Computed values

* gas-phase dissociative electron attachment e⁻ + Ti(iPr)Cl3 → Ti(iPr)Cl2⁻ (rearranged) + Cl: ωB97M-V//ωB97X-D3(BJ) (remark: not checked against measurements) thermochemical threshold at 0 K 2.62 eV
* dissociative electron attachment to gas-phase RuOBr₂ yielding RuBr₂⁻ + O: ωB97M-V//ωB97X-D3(BJ) (remark: not checked against measurements; unsure, as CCSD(T) disagrees; a ground state's spin is unsure) thermochemical threshold at 0 K 1.19 eV
* gas-phase dissociative ionization e⁻ + Hf(NHMe)(OMe)3 → Hf(OMe)3⁺ + NHMe + 2 e⁻: B2GP-PLYP-D3(BJ)//ωB97X-D3(BJ) (remark: not checked against measurements) thermochemical threshold at 0 K 10.09 eV
* gas-phase dissociative electron attachment e⁻ + SnMe(NH2)3 → Sn(NH2)3⁻ + CH3: B2GP-PLYP-D3(BJ)//ωB97X-D3(BJ) (remark: not checked against measurements) thermochemical threshold at 0 K 0.73 eV
* the gas-phase ion-pair formation e⁻ + acnac → CH3C(O)CHC(CH3)NCH2⁺ + H⁻ + e⁻, parent molecule: the neutral radical of the 4-methylamino-3-penten-2-onato ligand: PBE0-D3(BJ)//ωB97X-D3(BJ) (remark: not checked against measurements) thermochemical threshold at 0 K 9.32 eV
* dissociative electron attachment to gas-phase TiClBr yielding TiCl⁻ + Br: PBE0-D3(BJ)//ωB97X-D3(BJ) (remark: not checked against measurements) thermochemical threshold at 0 K 3.33 eV
* dissociative ionization of gaseous SbCl₂I into SbClI + Cl⁺ + 2 e⁻ by electron impact: CCSD(T)//ωB97X-D3(BJ) (remark: not checked against measurements) thermochemical threshold at 0 K 16.16 eV
* dissociative ionization of gaseous GeHI into GeI + H⁺ + 2 e⁻ by electron impact: ωB97M-V//ωB97X-D3(BJ) (remark: not checked against measurements) thermochemical threshold at 0 K 16.18 eV
* gas-phase DEA reaction NbOCl₂ + e⁻ → NbOCl + Cl⁻: PBE0-D3(BJ)//ωB97X-D3(BJ) (remark: not checked against measurements) thermochemical threshold at 0 K 1.26 eV
* gas-phase dissociative electron attachment e⁻ + InMe3(OH2) → InMe2(OH2)⁻ (as loosely held pieces) + CH3: B2GP-PLYP-D3(BJ)//ωB97X-D3(BJ) (remark: not checked against measurements) thermochemical threshold at 0 K 1.37 eV
* formation of the GaH⁺/F⁻ ion pair in electron collisions with free GaHF molecules: B2GP-PLYP-D3(BJ)//ωB97X-D3(BJ) (remark: not checked against measurements) thermochemical threshold at 0 K 9.06 eV
* gas-phase dissociative electron attachment e⁻ + Sn(OH)(dmamp) → Sn(dmamp)⁻ (rearranged) + OH, dmamp: 1-dimethylamino-2-methyl-2-propoxo: PBE0-D3(BJ)//ωB97X-D3(BJ) (remark: not checked against measurements) thermochemical threshold at 0 K 3.53 eV
* gas-phase ion-pair formation e⁻ + VCp → V⁺ + Cp⁻ + e⁻: B2GP-PLYP-D3(BJ)//ωB97X-D3(BJ) (remark: not checked against measurements) thermochemical threshold at 0 K 8.34 eV
* formation of the SiBr⁺/Br⁻ ion pair in electron collisions with free SiBr₂ molecules: CCSD(T)//ωB97X-D3(BJ) (remark: not checked against measurements) thermochemical threshold at 0 K 7.63 eV
* dissociative ionization of gaseous CF₃OCHF₂ into CF₃OCHF + F⁺ + 2 e⁻ by electron impact, parent molecule: difluoromethyl trifluoromethyl ether: CCSD(T)//ωB97X-D3(BJ) thermochemical threshold at 0 K 22.60 eV
* formation of the CH₂⁺/F⁻ ion pair in electron collisions with free CH₂F molecules: B2GP-PLYP-D3(BJ)//ωB97X-D3(BJ) (remark: not checked against measurements) thermochemical threshold at 0 K 11.99 eV
* NH₂⁺ + GeF + 2e⁻ fragmentation channel of gas-phase GeF(NH₂) under electron impact: B2GP-PLYP-D3(BJ)//ωB97X-D3(BJ) (remark: not checked against measurements) thermochemical threshold at 0 K 14.95 eV
* gas-phase dissociative electron attachment e⁻ + Si(CH2Ph)Cl3 → SiCl3 + CH2Ph⁻: ωB97M-V//ωB97X-D3(BJ) (remark: not checked against measurements) thermochemical threshold at 0 K 2.68 eV
* dissociative ionization of gaseous WOCl₄(C₂H₄) into WOCl₃(C₂H₄) + Cl⁺ + 2 e⁻ by electron impact: B2GP-PLYP-D3(BJ)//ωB97X-D3(BJ) (remark: not checked against measurements) thermochemical threshold at 0 K 15.70 eV
* gas-phase dissociative electron attachment e⁻ + Si(OH)(OMe)3 → Si(OMe)3 + OH⁻: B2GP-PLYP-D3(BJ)//ωB97X-D3(BJ) (remark: not checked against measurements) thermochemical threshold at 0 K 4.10 eV
* the gas-phase dissociative ionization e⁻ + dmp → (CH3)2NCH2CH2CH + H⁺ + 2 e⁻, parent molecule: 3-dimethylaminopropyl radical: ωB97M-V//ωB97X-D3(BJ) (remark: not checked against measurements; a ground state's spin is unsure) thermochemical threshold at 0 K 18.07 eV
* formation of the ScCl(SH)⁺/Cl⁻ ion pair in electron collisions with free ScCl₂(SH) molecules: B2GP-PLYP-D3(BJ)//ωB97X-D3(BJ) (remark: not checked against measurements) thermochemical threshold at 0 K 8.60 eV
* the gas-phase dissociative electron attachment e⁻ + HfOCl2 → HfOCl⁻ + Cl: r²SCAN-D4//ωB97X-D3(BJ) (remark: not checked against measurements) thermochemical threshold at 0 K 3.33 eV
* the gas-phase dissociative ionization e⁻ + HfCp2(OH) → HfCp(OH)⁺ + Cp + 2 e⁻: ωB97M-V//ωB97X-D3(BJ) (remark: not checked against measurements) thermochemical threshold at 0 K 10.43 eV